{"compound": "bare In0.5Ga0.5As(110)", "system": "recoil ejection of Ga from the surface, kick 25° from the outward normal at a random open azimuth to the Ga atom, which has 3 Ga-As bonds to the surface and lies 0.84 Å below the highest atom, 1.46 nm² cell at 0 K", "method": "HSE06 on r2SCAN geometries", "remark": "not checked against measurements", "single-point removal energy of neutral Ga with no geometry optimization [eV]": 5.82}
{"compound": "initially bare Mo(110), then modified (added H: 28.6 per nm²)", "system": "recoil ejection of MoH2 from the surface, kick along the outward normal to the group MoH2 as a whole, which has 6 Mo-Mo and 5 Mo-H bonds to the surface and whose Mo lies 1.59 Å below the highest atom, 0.84 nm² cell at 0 K", "method": "r2SCAN+rVV10 on r2SCAN geometries", "remark": "the same calculation in r2SCAN missed its lab check on differences between elements' cohesive energies", "neutral MoH2 removal energy at frozen geometry [eV]": 7.58}
{"compound": "a-InGaZnO4 dosed with 6.0 HCl per nm², starting from the bare surface", "system": "recoil ejection of ZnCl from the surface, kick along the outward surface normal applied to ZnCl as a unit, 1 Zn-O and 2 Zn-Cl surface bonds, Zn 1.76 Å beneath the topmost atom, 1.16 nm² supercell, T = 0 K", "method": "HSE06 on r2SCAN geometries", "remark": "not checked against measurements; a learned potential made the glass", "neutral ZnCl removal energy at frozen geometry [eV]": 6.28}
{"compound": "Si(110):H (1 H per top Si) after H → F exchange at 9.6 sites/nm²", "system": "recoil ejection of SiF from the surface, T = 0 K, supercell area 1.25 nm², outward normal recoil of the whole SiF species, with its Si atom 1.34 Å deeper than the topmost atom and 3 Si–Si bonds to the surface", "method": "PBEsol on r2SCAN geometries", "remark": "the same calculation in r2SCAN missed its lab check on differences between elements' cohesive energies", "neutral SiF removal energy at frozen geometry [eV]": 6.22}
{"compound": "initially bare Al(111), then modified (added F: 3.6 per nm²)", "system": "recoil ejection of F from the surface, kick along the outward normal to the F atom, which has 1 F-Al bond to the surface and is outermost, 0.83 nm² cell at 0 K", "method": "RPBE on r2SCAN geometries", "remark": "the same calculation in r2SCAN missed its lab check on differences between elements' cohesive energies", "single-point removal energy of neutral F with no geometry optimization [eV]": 6.25}
{"compound": "rearranged form of amorphous Al2O3 with F, then modified (O replaced by 2 F: 5.4 per nm²)", "system": "recoil ejection of AlF from the surface, kick along the outward normal to the group AlF as a whole with ligands that it shared with its neighbours, which has 1 Al-O, 3 Al-F and 1 F-Al bonds to the surface and whose Al lies 2.14 Å below the highest atom, 1.11 nm² cell at 0 K", "method": "r2SCAN+rVV10 on r2SCAN geometries", "remark": "not checked against measurements; a learned potential made the glass", "neutral AlF removal energy at frozen geometry [eV]": 14.00}
{"compound": "a-HfO2 dosed with 7.5 HCl per nm², starting from the bare surface", "system": "recoil ejection of H2O from the surface, H2O kicked as a whole along the outward surface normal, no covalent bonds to the surface, O 0.14 Å below the highest atom, 1.19 nm² cell, 0 K", "method": "r²SCAN", "remark": "not checked against measurements; a learned potential made the glass", "neutral H2O removal energy at frozen geometry [eV]": 0.69}
{"compound": "(10-10) surface of GaN with one F bonded to each surface Ga and one H bonded to each surface N", "system": "recoil ejection of F from the surface, F recoil perpendicular to and away from the surface, outermost site, 1 F–Ga surface bond, cell area 0.99 nm², 0 K", "method": "PBEsol on r2SCAN geometries", "remark": "not checked against measurements", "single-point removal energy of neutral F with no geometry optimization [eV]": 5.99}